GaAl7N8 (Cm), Re on Ga's site, an ordered alloy, with the pure elements as reservoirs | DFT-HSE06 (remark: a hybrid suits this metal reservoir poorly; not checked against measurements) | formation energy with Fermi level at valence band top (charge 0) 5.12 eV | formation energy with Fermi level at valence band top (charge -1) 9.34 eV | formation energy with Fermi level at valence band top (charge -2) 14.28 eV
wurtzite aluminum nitride, H–Sc defect pair (H_{i}–Sc_{Al}), overall spin moment 1 μB when the defect charge is 0, 0 μB when it is -1 | DD-r2SCAN (remark: one charge is never the lowest (negative U); such values missed their lab check) | relaxation energy (charge 0, from the geometry of charge -1) 1.12 eV | Huang Rhys factor (charge 0, from the geometry of charge -1) 17 | effective phonon energy (charge 0, along the 0/-1 configuration coordinate) 61 meV | relaxation energy (charge -1, from the geometry of charge 0) 1.42 eV | Huang Rhys factor (charge -1, from the geometry of charge 0) 19 | effective phonon energy (charge -1, along the 0/-1 configuration coordinate) 70 meV
layer of atomic H on the Si-terminated MnP-type RhSi(011) surface, b<a<c, H areal density 10.1 nm⁻² | RPBE on rescaled rev-vdW-DF2 geometries (remark: the same calculation in rev-vdW-DF2 missed its lab check on pure metals) | mean adsorption energy per H atom (H taken from gaseous ½ H2, negative if exothermic) -0.21 eV
HCN* → CN* + H* on Al/Cu-terminated η2-CuAl(001) (axes b < c < a) | harmonic transition-state theory on rev-vdW-DF2 (remark: this method missed its lab check on barriers) | log10 of the forward rate constant in s⁻¹ (200 °C) 7.2 | log10 of the forward rate constant in s⁻¹ (300 °C) 8.2 | log10 of the forward rate constant in s⁻¹ (400 °C) 9.0 | log10 of the backward rate constant in s⁻¹ (300 °C, per site at unit coverages) 5.8 | log10 of the reaction probability per collision from the gas (300 °C) 0.0
nitrogen-vacancy–hydrogen complex near the interface of Si3N4-capped polar GaN, 3.9 Å deep in GaN, interface 1, Ga-face (0001) GaN/Si3N4 | DFT-HSE06 (remark: one site in one model; a metastable level; this method missed its lab check) | transition level above valence band of GaN (+1/0) 1.80 eV
α-quartz SiO2(0001) with 9.7 geminal silanols per nm² and an OH-for-Cl exchange density of 9.7 nm⁻², one impact of a neutral 25 eV Ar atom, normal-incidence trajectory, lateral offset 1.93 Å from Cl (0.7 Å above top) and 0.54 Å from O (1.4 Å below top), T = 0 K, evaluated when the force on the projectile is greatest | r2SCAN molecular dynamics (remark: one trajectory, not a mean) | force on the projectile 23.4 eV/Å | distance from the projectile to the nearest O atom 1.68 Å | depth of the projectile (below the host's highest atom, negative above it) 0.00 Å
tungsten mononitride (Pm-3m), migration of the Pd interstitial | DFT-r2SCAN (remark: not checked against measurements) | migration barrier (in all three dimensions) 3.84 eV | solution energy at the highest saddle (against bulk Pd) 7.81 eV | energy of the true interstitial above the lowest form, where it takes a host atom's site 0.24 eV | migration barrier as a true interstitial, never resting on a host atom's site 3.59 eV
the reaction NH2* → NH* + H* on Ru/Si-terminated CsCl-type RuSi(110) precovered with 14.4 Si per nm², 0.97 nm² cell | RPBE//rev-vdW-DF2 (remark: the surface itself rearranges) | activation barrier from the adsorbed reactant 0.93 eV | reverse activation barrier from the separately adsorbed products 1.02 eV
bare β-Si3N4(10-10), Ru atom (bonded to 10 C, and to Si of the surface) of intact adsorbed RuCp2, coverage 0.76 per nm² | r2SCAN+rVV10 | shortest bond length Ru-C 2.17 Å | longest bond length Ru-C 2.27 Å | bond length Ru-Si (to the surface) 2.62 Å | height above the adsorbate-free surface's top heavy atom 3.1 Å
amorphous In-Ga-Zn oxide (In:Ga:Zn = 3:2:1), O atom (bonded to 3 In at 2.05 to 2.28 Å), defect-free, quenched sample 5 | HSE06 on r2SCAN geometries (remark: such values missed their lab check; a learned potential made the glass) | quadrupole coupling C_Q of ¹⁷O 5.24 MHz
SiH2I2 on Co/Si-terminated CoSi(100) with 4.3 preadsorbed PF3 per nm², surface cell area 1.17 nm² | rev-vdW-DF2 (remark: this method missed its lab check on clean surfaces) | adsorption energy (negative if bound) -0.92 eV
gaseous SeH(OEt), name: ethoxohydridoselenium | binary-encounter-Bethe (BEB) theory on G0W0 levels//ωB97X-D3(BJ) (remark: this method missed its lab check) | peak total electron-impact ionization cross section 12.2 Å²
gas-phase silyl group transfer between IrCl3 and SiHCl3 producing Ir(SiCl3)Cl2 and HCl | ωB97X-D3(BJ) | Ir-Cl distance (reacting bond in the first reactant) 2.18 Å | Ir-Cl Mayer bond order (reacting bond in the first reactant) 1.14 | Hirshfeld charge on the Ir in the first reactant 0.28 e | H-Si distance (reacting bond in the second reactant) 1.47 Å | H-Si Mayer bond order (reacting bond in the second reactant) 0.94
a-InGaZnO (In:Ga:Zn = 2:1:2), O atom (bonded to 2 In and 2 Zn; 2.22 Å from the defect) at an O vacancy (charge +2; the missing O was bonded to 3 In and 1 Zn; nearest metals Zn at 2.0 Å, In at 2.2 Å, In at 2.6 Å, Zn at 2.8 Å and In at 3.2 Å) | HSE06 on r2SCAN geometries (remark: such values missed their lab check; a learned potential made the glass) | quadrupole coupling C_Q of ¹⁷O -2.57 MHz
a Ga dangling bond (backed by three N) near the interface of SiO2 on the polar faces of Al0.25Ga0.75N, 0.6 Å into the Al0.25Ga0.75N from interface 1, the metal face, (0001), of Al0.25Ga0.75N against SiO2, total charge 0, reaction: among the atoms of Ga-Cl + H2O, a step that breaks Al-Cl and forms Al-O | HISS + transition-state theory with a kT/h prefactor (remark: one path at one site in one model; a more direct path may be much lower; the reactants have a lower arrangement; not checked against measurements) | log10 of the forward rate per second (at 125 °C) 9.4 | log10 of the forward rate per second (at 400 °C) 11.1
cyclo[CCH2CHCHCHCHCH2CH](ads) → cyclo[CCCH2CHCHCHCHCH2](ads) + H(ads) over Al/Cu-terminated θ-CuAl2(101) | optB88-vdW//rev-vdW-DF2 (remark: not checked against measurements; the surface itself rearranges) | reaction energy (each species adsorbed separately) 0.31 eV